Calculations on N-doped Ir Σ5 (210)[001] symmetric tilt grain boundary (fcc) (one solute atom per 0.83 nm²) with RPBE (remark: only its sign in r2SCAN was checked against measurements; the fracture surfaces are metastable) yield a Rice-Wang change in the work of separation per solute atom (negative if embrittling) (solute at its most stable site on either fracture surface) of -2.22 eV.

With RPBE//r2SCAN+rVV10, we obtain for the reaction 1/2 F2(g) → F(surface) on TiN(100) surface carrying 22.4 adsorbed fluorine atoms per nm², with no adsorbates beforehand (0.71 nm² cell) (remark: not checked against measurements; a rebuilt layer, which a real surface needn't reach; the slab may be too thin) a mean reaction energy (from zero up to this coverage) of -3.53 eV and a mean reaction energy (from 16.8 per nm² up to this coverage) of -3.39 eV.